Calculated properties

crystal; symmetry; system; method; remark; result
amorphous In-Zn-O with In:Zn = 1:1; -; O atom (bonded to 1 In and 3 Zn at 1.93 to 2.15 Å), quenched, defect-free, sample ID 7; r2SCAN with semicore states; "such values missed their lab check; a learned potential made the glass"; electric quadrupole coupling constant C_Q of the O-17 nucleus -1.94 MHz
GaSb; F-43m; O substituting for Sb at the Sb core of a 90° Shockley partial, Burgers vector 1/6⟨112⟩, line along ⟨110⟩, glide plane (111), core structure: glide set, with the double-period reconstruction, one defect per 17.3 Å of line; r2SCAN meta-GGA; "not checked against measurements; includes the potential of a charged line, which depends on the cell"; -1/-2 charge-state transition energy at the dislocation core, referenced to the bulk valence band edge 0.31 eV
hydrogenated amorphous silicon carbon nitride (SiCN:H) with 21 at.% H (model composition Si46N32C26H28); -; reaction Si-H + HCl → Si-Cl + H2 of one molecule with one Si-H bond, for the bond that gave the lowest TS in the search; r2SCAN on r2SCAN+rVV10 geometries; "barely checked against measurements; the glass is a bond-switching model; this glass's gap and easiest reactions may be those of defects; probably about 0.2 eV too low, to judge by coupled cluster on molecules"; activation energy Ea from the lowest-energy pre-reaction state at the bond 1.03 eV
F-decorated V_O near the interface between the (100) face of orthorhombic Hf0.5Zr0.5O2 and amorphous Al2O3; -; in the amorphous Al2O3, 0.7 Å away from interface 1; HISS; "one site in one model; not checked against measurements"; "Eb(F) at constant q = +1 (vs. free F atom, Eb > 0 means bound) 7.05 eV; binding energy (positive if bound) relative to a free F atom (Fermi level at the CBM of orthorhombic Hf0.5Zr0.5O2) 6.12 eV"
(101) face of α-cristobalite (SiO2) bearing 4.9 single silanols (≡Si–OH) per square nanometre; -; "reaction O-SiH(NMe2)2* + OH → O-SiH(NMe2)(OH)* + NMe2 (ligand's substitution by a radical; following O-H* + SiH(NMe2)3 → O-SiH(NMe2)2* + HNMe2; the grafted Si is bonded to one O of the surface), simulation cell of area 1.63 nm²"; HSE06-D3(BJ)//r2SCAN+rVV10 with a ωB97M-V cluster correction; "not checked against measurements; an electron probably moves, or a bond changes, on adsorption; the surface has already gained unpaired spins"; adsorption energy prior to reaction (negative values indicate binding) -1.86 eV
H3PO4 pathway for Si–O cleavage of the SiO_xN_y model cluster SiF3-OSi(NH2)3 in water; -; explicit solvation by 3 further H2O, 1 mol dm⁻³ etchant, by an associative mechanism; B3LYP-D4/C-PCM; this method missed its lab check; Gibbs free energy at 25 °C of the upper point relative to the lower point (points taken from the ωB97M-V barrier) 20.7 kJ/mol
MgO; Fm-3m; substitutional F impurity at the O site adjacent to a substitutional F impurity at the O site, charge +1, spin 1/2, about D2h symmetry, nucleus: O with 6 Mg at 2.02 to 2.14 Å, 2.02 Å from the atom with the most spin, mean of 4 alike; HSE06 hybrid DFT; this charge is never the stable one; "¹⁷O Fermi contact term -22.4 MHz; ¹⁷O anisotropic HFCC A_aniso (A∥ = A_iso + 2A_aniso) -0.61 MHz; integrated spin magnetization in the atom's Voronoi volume 0.006 electrons; s-orbital spin population in the atom's PAW sphere 0.002 electrons; p contribution to the site's PAW-sphere spin magnetisation 0.002 electrons"
Re; P6_3/mmc; vacancy-mediated migration of La, occupying the Re lattice site, associated with a missing Re atom; r2SCAN meta-GGA; -; "QTAIM (Bader) net atomic charge of La at the saddle point 0.88 e; La magnetic moment at the saddle point 0 μB; saddle-point relaxation volume 7.8 Å^3; minimum La-Re distance at the transition state 2.66 Å"